With r2SCAN meta-GGA, we obtain for Be on B's site next to interstitial H in BN (space group F-43m) (charge 0) a Bader charge of one N atom 1.5 Å from the defect center (lower value of the 2 types at that distance) of -2.22 e, a Bader charge of one N atom 1.5 Å from the defect center (higher value of the 2 types at that distance) of -1.90 e, a ⟨q_Bader⟩ over 2 N atoms at 1.9 Å from the defect centre of -2.26 e, a ⟨q_Bader⟩ over 4 B atoms at 2.4 Å from the defect centre of 2.20 e, a net Bader charge of one boron atom located 2.5 Å from the centre of the defect of 2.21 e and a net Bader charge of one boron atom located 2.7 Å from the centre of the defect of 2.19 e.

With r2SCAN meta-GGA, we obtain for the (Hf_{Al}–N_{O}) defect complex in sapphire (alumina) (charge 0, atom: N with 3 Al at 1.84 to 1.94 Å and 1 Hf at 2.01 Å, part of the defect) a N Bader charge q (ground state) of -2.10 e.

With r2SCAN meta-GGA, we obtain for N on O's site next to a vacancy of O in alpha-SnO (space group P4/nmm) (charge +1, atom: N with 4 Sn at 2.15 to 2.24 Å, part of the defect) a N Bader charge q (ground state) of -1.58 e.

With r²SCAN on r²SCAN+rVV10 geometries, we obtain for an N atom (bonded to 2 C and Hf; one of 2 alike) of intact adsorbed Hf(NMe2)4 on adsorbate-free Pt (111) facet (surface coverage 0.94 nm⁻²) a ground-state QTAIM charge of N of -1.27 e, a Bader charge on N in the core-hole state, including the charge of the hole of -1.18 e and an increase in the adsorbate's Bader electron population with the core hole (an overestimate of the charge transfer) of 0.59.

With r2SCAN meta-GGA, we obtain for an added nitrogen atom in amorphous W64B20N16 (one amorphous cell, energetically most favourable site, W 2.04 Å, W 2.08 Å, W 2.08 Å, W 2.26 Å, W 2.32 Å nearby) (remark: a most stable site has a host atom moved to another place, and a lower one may have been missed; a learned potential made the glass) a Bader charge QB of nitrogen of -1.45 e, an approx. partial volume V_N of 0.8 Å3 and a maximum host-atom displacement d_max (found for boron) of 4.00 angstrom.

Calculations on Y on Al's site next to Zr on Al's site in wurtzite AlN (space group P63mc) (charge +1) with r2SCAN meta-GGA yield a net Bader charge of one nitrogen atom located 1.3 Å from the centre of the defect of -2.06 e, a net Bader charge of one nitrogen atom located 2.0 Å from the centre of the defect of -2.20 e, a ⟨q_Bader⟩ over 2 N atoms at 2.7 Å from the defect centre of -2.27 e, a ⟨q_Bader⟩ over 2 N atoms at 3.1 Å from the defect centre of -2.19 e, a ⟨q_Bader⟩ over 2 N atoms at 3.3 Å from the defect centre of -2.40 e and a net Bader charge of one nitrogen atom located 3.6 Å from the centre of the defect of -2.28 e.

Calculations on interstitial Pt in wurtzite GaN (space group P63mc) (charge +4, atom: N with 3 Ga at 1.95 to 2.00 Å and 1 Pt at 2.08 Å, 2.1 Å from the defect) with r2SCAN meta-GGA yield a N Bader charge q (ground state) of -1.35 e and a Bader charge difference Δq of N (defective minus pristine crystal) of 0.26 e.

With r²SCAN on r²SCAN+rVV10 geometries, we obtain for an N atom (in C10H31N5Ta, which has no bond to the surface; bonded to 2 C and Ta; one of 4 alike) of reacted Ta(NMe2)5 (turned into C10H31N5Ta (with H from the slab, with no bond to the surface)) on β-Si3N4(0001) slab terminated by 6.0 OH and 6.0 NH per square nanometer of surface (surface coverage 0.67 nm⁻²) (remark: the surface is metastable, as it has a lower form; other products may be lower) a ground-state QTAIM charge of N of -1.28 e, a Bader charge on N in the core-hole state, including the charge of the hole of -1.20 e, an increase in the adsorbate's Bader electron population with the core hole (an overestimate of the charge transfer) of 0.06 and an initial-state N 1s CLS range over like atoms (max − min) of 0.41 eV.

Calculations on an N atom (bonded to 2 C and Hf, and to Si of the surface) of intact adsorbed Hf(NEt2)4 on amorphous SiO2 bearing 4.1 fluorine atoms per square nanometer (surface coverage 0.69 nm⁻²) with r²SCAN on r²SCAN+rVV10 geometries (remark: one small patch, and a learned potential made the glass; the surface is metastable, as it has a lower form) yield a ground-state QTAIM charge of N of -1.44 e, a Bader charge on N in the core-hole state, including the charge of the hole of -1.28 e and an increase in the adsorbate's Bader electron population with the core hole (an overestimate of the charge transfer) of 0.15.